Computed values

When the Mg₂AsI(11-20) surface (#160) (film 6.6 angstroms in thickness) is calculated with HSE06@PBE, the CBM depth below vacuum is 3.27 eV.